Computed values

[a mean-field microkinetic model on rev-vdW-DF2 (worse than guessing on published processes)] Ir(CH2CHCH2)(CO)3–purge–SiH2I2–purge sequence for thermal ALD of IrSi on the Si-terminated IrSi(011) substrate (lattice constants b < a < c), doses: 10 Pa for 2 s then 100 Pa for 10 s, with 5 s purges (remark: this model missed its lab check; growth from the precursor alone may be false; the model has no sink for the precursor's carbon, so any that stays limits growth; some by-products' volatility is assumed; no growth of IrSi, with solid SiC favoured; that may be false, as this functional puts deposition too far uphill): net GPC (Ir, 100 °C) = 0.00 atoms/nm², net GPC (Si, 100 °C) = 0.00 atoms/nm², net GPC (Ir, 200 °C) = 0.051 atoms/nm², net GPC (Si, 200 °C) = 0.086 atoms/nm²
[r2SCAN-D4/SMD//B3LYP-D4 with no outer waters] aqueous conversion of [TiO(SO4)(H2O)4] (distorted octahedral, singlet, ligand bound by 1 sulfuryl O) to [Ti(SO4)(OH)2(H2O)3] (octahedral, singlet, ligand bound by 1 sulfuryl O), balanced by liquid water; ligand, in any protonation state: sulfate (remark: not checked against measurements): standard-state Gibbs free energy change (25 °C) = -11.2 kJ/mol
[BEEF-vdW on rescaled rev-vdW-DF2 geometries] outward migration of oxygen at the Co/Si-terminated (100) surface of CoSi, 1.3 O nm⁻², initial state: lowest-energy site 2.15–4.3 Å deep, final state: lowest-energy site ≤ 2.15 Å deep (remark: not checked against measurements; a lower route may have been missed): energy barrier for the entire pathway, neglecting zero-point vibrational energy = 0.78 eV
[rev-vdW-DF2] adlayer of Cp on Al-terminated γ-TiAl(110), lateral cell area: 1.37 nm² (remark: not checked against measurements; the surface itself rearranges): mean reaction energy per adsorbate for forming the adlayer from CH4(g) and H2(g), at 5.1 nm⁻² = 5.93 eV
[r²SCAN] SnO2 (space group P42/mnm) with 1.56% of the O atoms replaced by F (8.6×10²⁰ cm⁻³), without spin-orbit coupling, periodic arrangement of neutral dopant atoms, undoped bulk r2SCAN cell dimensions (remark: not checked against measurements): n/ND = 1
[RPBE ΔSCF on r2SCAN+rVV10 geometries] pristine Cu(111), Cl atom (bonded to Mo, and to Cu of the surface; one of 2 alike) of intact adsorbed MoCl5, θ = 1.14 nm⁻² (remark: its lab check passed, but had no case like this; may include a change of magnetic state): Cl 2p3/2 binding energy (referenced to the Fermi level, calibrated to one measured line) = 198.37 eV
[rev-vdW-DF2] CH3C(CH2)CH3 on the N/Ti-terminated (100) surface of TiN: largest C-C bond length inside the adsorbate = 1.50 Å
[B2GP-PLYP-D3(BJ)//ωB97X-D3(BJ)] gas-phase dissociation AlMe(NEt2) → AlMe + NEt2 (remark: not checked against measurements): D_0 = 2.40 eV
[r²SCAN] amorphous In-Ga mixed oxide with a molar In-to-Ga ratio of 1:5, O atom (bonded to 1 In and 2 Ga; 3.50 Å from the defect) at interstitial H (charge -1; as H on metal; nearest metals Ga at 1.7 Å, Ga at 1.8 Å, Ga at 2.3 Å, Ga at 2.8 Å and In at 3.3 Å) (remark: such values missed their lab check; a learned potential made the glass; usually not the lowest form at this charge): ¹⁷O C_Q = 5.57 MHz, EFG tensor asymmetry = 0.24
[harmonic transition-state theory on rev-vdW-DF2] reaction Ti(N(CH3)2)2Cl* → Ti(N(CH3)2)Cl* + N(CH3)2* on Al-terminated Al3Ti(110) (remark: this method missed its lab check on barriers): 200 °C forward rate constant, log10(k/s⁻¹) = 3.9, 300 °C forward rate constant, log10(k/s⁻¹) = 5.5, 400 °C forward rate constant, log10(k/s⁻¹) = 6.6
[r2SCAN+rVV10] MoCl5 on fluorinated α-Al2O3(0001) with 15.3 bridging F/nm², non-dissociative adsorption, θ = 0.73 nm⁻²: nearest nonbonded approach of adsorbate Cl to surface Al = 3.84 Å, largest Δr(Mo–Cl) upon adsorption = 0.054 Å
[GGA-PBEsol] charge-compensated La-doped tetragonal HfO2 (P42/nmc) with La on 12.5% of cation sites and vacancies on 3.12% of O sites, on a (001) polar-phase template at -2% epitaxial strain, in its own energetically favored orientation, one Hf28La4O62 quasirandom configuration (remark: the same calculation in r2SCAN+rVV10 missed its lab check; the tetragonal cell is distorted, and is tetragonal only on average): average clamped static dielectric constant = 30.2, out-of-plane static permittivity at constant strain, with the four-fold axis perpendicular to the film = 24.0, smallest eigenvalue of the static εr tensor at zero strain change = 22.8, intermediate principal value of the clamped static dielectric tensor = 27.0, largest principal static dielectric constant at fixed strain = 40.8